First-principles data

MnC2O6 in R-3, free-standing 2D crystal, 2 layers by r2SCAN => theoretical band gap 2.4 eV
Hf2Co6B in Fm-3m by PET-OMat-S (machine-learned potential) => heat of formation -0.4 eV/atom
Ti3Ni5 in P4/mmm, (110) surface plane, 6.5 Å film by r2SCAN+rVV10 => work function φ 4.4 eV
NbPt6Ga in P4/mmm, neutral Pt vacancy (next to 4 Ga and 8 Pt), 32-atom cell by HSE06 => mean density of states in a window of roughly ±0.4 eV centred on E_F 0.255 states/eV per atom
Au3Cu2 in I4/mmm by r2SCAN => atomic volume 15 A^3/atom
CsCl-type FeSi, substitutional gold impurity at the iron site (Au_Fe), 1 in 16 by r2SCAN (remark: doubtful) => energy of substitution 4.2 eV
Mg4Sn3 in Immm by r2SCAN => unit cell dimension a 3.296 Å, b-axis lattice constant 4.332 Å, c lattice constant 22.80 Å, density 4.625 g cm⁻³, average nearest-neighbor distance 3.125 Å, shortest interatomic distance 3.082 Å
Ti2NbPd in P4/mmm, neutral Nb vacancy, 32-atom cell, from the pure elements by mBEEF (remark: doubtful: it includes the strain energy of another functional's geometry) => E_f 2.6 eV
Bi2Te2O7 in C2/m by MACE-MPA-0+D3(BJ) (machine-learned potential) => atomic volume 16 A^3/atom
ScVF6 in Fm-3m, neutral Sc vacancy, 32-atom cell by r2SCAN (remark: doubtful: the run may have ended in a false, metastable or unconverged electronic or spin state) => mean density of states in a window of roughly ±0.4 eV centred on E_F 0.192 states/eV per atom, degree of spin polarisation around E_F 99.97 %
chalcopyrite AgInSe2 in I-42d, (110) surface plane, 10.7 Å film by HSE06 => theoretical band gap 1.9 eV; vs measured: bulk AgInSe2 (chalcopyrite, I-42d): band gap 1.25 eV
SrCu3O4 in P4/mmm, neutral O vacancy, 32-atom cell by PBEsol => mean density of states in a window of roughly ±0.4 eV centred on E_F 0.308 states/eV per atom, degree of spin polarisation around E_F 18.01 %, net spin magnetic moment per cell 2.357 μB, max. atomic spin moment m_s 0.515 μB
KBaHgSb in F-43m, (110) surface, 8.7 Å film by HSE06 => specific surface energy 0.4 J m-2
Zr4Co7Ge3Si3 in R3m, neutral Co-on-Zr antisite (13-fold site), 34-atom cell by optPBE-vdW => mean density of states in a window of roughly ±0.4 eV centred on E_F 0.551 states/eV per atom, degree of spin polarisation around E_F -4.18 %, net spin magnetic moment per cell 2.602 μB, max. atomic spin moment m_s 1.381 μB
Ru4IrPtNi2Al8 in Fmm2 by PET-OMat-S (machine-learned potential) => K_0 188 GPa
L12 FePt3, substitutional molybdenum impurity at the platinum site (Mo_Pt), 1 in 24 by r2SCAN (remark: not the ground state; doubtful) => energy of substitution 0.0 eV